Ca3Ru (C2/m) by r2SCAN → density 2.67 g/cm³, signed distance to the hull of all other phases (positive above) 7 meV atom⁻¹, energy of cohesion 3.13 eV atom⁻¹, total density of states (TDOS) at E_F 0.68 per eV per atom
CuOHBr (P21/c) by r2SCAN+rVV10 → density 4.81 g/cm³, signed distance to the hull of all other phases (positive above) 10 meV atom⁻¹, energy of cohesion 3.45 eV atom⁻¹
SnFeBa (P-1) by r2SCAN → density 5.67 g/cm³, signed distance to the hull of all other phases (positive above) 63 meV atom⁻¹, energy of cohesion 3.82 eV atom⁻¹, total density of states (TDOS) at E_F 0.45 per eV per atom
Sn5Co4 (Pnma) by r2SCAN → density 8.58 g/cm³, signed distance to the hull of all other phases (positive above) 72 meV atom⁻¹, energy of cohesion 3.84 eV atom⁻¹, total density of states (TDOS) at E_F 0.38 per eV per atom
NiCuAu2 (P4/mmm) by r2SCAN → density 15.10 g/cm³, signed distance to the hull of all other phases (positive above) 66 meV atom⁻¹, energy of cohesion 3.82 eV atom⁻¹, total density of states (TDOS) at E_F 0.44 per eV per atom
FeGaO3 (P63/mmc) by r2SCAN+U → density 5.48 g/cm³, signed distance to the hull of all other phases (positive above) 123 meV atom⁻¹ [measured: FeGaO3 (phase not stated): density 5.53 g/cm³ (Ga(2-x)Fe(x)O3 with x about 1, orthorhombic)]
ScFeGeSe5 (Cmc21) by r2SCAN+rVV10 → density 4.72 g/cm³, signed distance to the hull of all other phases (positive above) 59 meV atom⁻¹, energy of cohesion 4.13 eV atom⁻¹
Sn2BaAsN (C2/m) by r2SCAN → density 5.44 g/cm³, signed distance to the hull of all other phases (positive above) 199 meV atom⁻¹, energy of cohesion 3.61 eV atom⁻¹, total density of states (TDOS) at E_F 0.16 per eV per atom
BeGe2P2 (P-4m2) by r2SCAN+rVV10 → density 3.91 g/cm³, energy of cohesion 4.06 eV atom⁻¹
Mg2Cr5C3 (I4/mmm) by r2SCAN → density 4.95 g/cm³, signed distance to the hull of all other phases (positive above) 176 meV atom⁻¹, energy of cohesion 4.20 eV atom⁻¹, total density of states (TDOS) at E_F 0.43 per eV per atom
In2B (C2/m) by r2SCAN → density 6.42 g/cm³, energy of cohesion 3.61 eV atom⁻¹, total density of states (TDOS) at E_F 0.31 per eV per atom
Ta3Sr8NaO15 (P63/m) by r2SCAN → density 5.66 g/cm³, energy of cohesion 6.04 eV atom⁻¹
Zn2Ba3O5 (Pbcn) by r2SCAN → density 5.94 g/cm³, signed distance to the hull of all other phases (positive above) 45 meV atom⁻¹, energy of cohesion 4.66 eV atom⁻¹
Mn2Mo2NbC (P41212) by r2SCAN → density 8.14 g/cm³, signed distance to the hull of all other phases (positive above) 126 meV atom⁻¹, energy of cohesion 5.39 eV atom⁻¹, total density of states (TDOS) at E_F 0.49 per eV per atom
Ag2Pd5Si3 (Pnma) by r2SCAN → density 9.15 g/cm³, signed distance to the hull of all other phases (positive above) 75 meV atom⁻¹, energy of cohesion 4.46 eV atom⁻¹, total density of states (TDOS) at E_F 0.29 per eV per atom
TiSbTe4 (P4/mcc) by r2SCAN+rVV10 → density 6.60 g/cm³, signed distance to the hull of all other phases (positive above) 139 meV atom⁻¹, energy of cohesion 3.28 eV atom⁻¹, total density of states (TDOS) at E_F 0.57 per eV per atom
VOF (P21/c) by r2SCAN+U → density 4.68 g/cm³ [measured: VOF (rutile, P42/mnm): density 4.41 g/cm³ (X-ray density, X-ray cell)]
GaMoO4 (I41/a) by r2SCAN → density 6.58 g/cm³, signed distance to the hull of all other phases (positive above) 128 meV atom⁻¹, energy of cohesion 5.28 eV atom⁻¹
ZnCr2O4 (Fd-3m) by r2SCAN+U → density 5.36 g/cm³, signed distance to the hull of all other phases (positive above) -66 meV atom⁻¹ [measured: density 5.3 g/cm³ (cubic, 288 K)]
Nb11Zr9Si16 (P-1), spin-paired calculation by r2SCAN → density 6.29 g/cm³, energy of cohesion 6.39 eV atom⁻¹, total density of states (TDOS) at E_F 0.336 per eV per atom
Co2TaAs3 (P-6m2) by r2SCAN+rVV10 → density 9.54 g/cm³, signed distance to the hull of all other phases (positive above) 358 meV atom⁻¹, energy of cohesion 4.62 eV atom⁻¹, total density of states (TDOS) at E_F 0.74 per eV per atom
Mn2MoC (Pnma) by r2SCAN → density 8.31 g/cm³, signed distance to the hull of all other phases (positive above) 139 meV atom⁻¹, energy of cohesion 4.88 eV atom⁻¹, total density of states (TDOS) at E_F 0.48 per eV per atom
NiO2 (Pa-3) by r2SCAN+U → density 5.54 g/cm³
Sn5In2V3 (C2/m) by r2SCAN → density 6.75 g/cm³, signed distance to the hull of all other phases (positive above) 69 meV atom⁻¹, energy of cohesion 3.53 eV atom⁻¹, total density of states (TDOS) at E_F 0.46 per eV per atom
CuSc3O6 (Imma) by r2SCAN → density 4.24 g/cm³, signed distance to the hull of all other phases (positive above) 30 meV atom⁻¹, energy of cohesion 6.32 eV atom⁻¹
ZnAg2Sb (P21/c) by r2SCAN+rVV10 → density 8.08 g/cm³, signed distance to the hull of all other phases (positive above) 81 meV atom⁻¹, energy of cohesion 2.66 eV atom⁻¹, total density of states (TDOS) at E_F 0.20 per eV per atom
Cd2Mg3O5 (P21/m), spin-paired calculation by r2SCAN → density 5.69 g/cm³, energy of cohesion 4.35 eV atom⁻¹
CuKS (I4/mmm) by r2SCAN+rVV10 → density 2.55 g/cm³, signed distance to the hull of all other phases (positive above) 63 meV atom⁻¹, energy of cohesion 3.51 eV atom⁻¹
Ba3BiSnO4 (P-1) by r2SCAN → density 6.42 g/cm³, signed distance to the hull of all other phases (positive above) 48 meV atom⁻¹, energy of cohesion 4.80 eV atom⁻¹, total density of states (TDOS) at E_F 0.05 per eV per atom
ScGa (Cmcm) by revTPSS → density 4.87 g/cm³, total density of states (TDOS) at E_F 0.87 per eV per atom
AlCr4B4 (Immm) by r2SCAN → density 5.80 g/cm³, energy of cohesion 5.12 eV atom⁻¹, total density of states (TDOS) at E_F 0.32 per eV per atom
Bi2Au3Cs3 (C2/m) by r2SCAN → density 6.84 g/cm³, signed distance to the hull of all other phases (positive above) -18 meV atom⁻¹, energy of cohesion 2.57 eV atom⁻¹